Calculated properties

## AlTi₄N₃ MAX phase
optPBE-vdW results
formation energy: -1.58 eV per atom

## ordered Mg₀.₅Zn₀.₁₂₅Cd₀.₃₇₅Te [#5]
PBEsol results
formation energy: -0.59 eV per atom

## BaP₃ [#12]
PET-OMat-S (machine-learned potential) results
formation energy: -0.69 eV per atom

## Ga₂In₅PSb₆ [#160]
PBEsol results
formation energy: -0.07 eV per atom

## CeP₂ [#14]
PBEsol results
formation energy: -1.06 eV per atom

## PtSrAs [#109]
PBEsol results
formation energy: -1.02 eV per atom

## Zn₃Hf₃N [#227]
vdW-DF2 results
remark: doubtful: it includes the strain energy of another functional's geometry
formation energy: -0.56 eV per atom

## TiZrN [#59]
LDA results
remark: doubtful: it includes the strain energy of another functional's geometry
formation energy: -1.56 eV per atom

## HgZn2S2Se [P3m1]
PET-MAD-S 1.6+D3(BJ) (machine-learned potential) results
formation energy: -0.70 eV per atom

## Pt₂TeSCl₄ [#1]
r2SCAN+rVV10 results
formation energy: -0.57 eV per atom

## YWO4 [Cmmm]
PBEsol results
formation energy: -2.66 eV per atom

## WTl₂Cl₄Br₂ [#12]
PBEsol results
formation energy: -0.86 eV per atom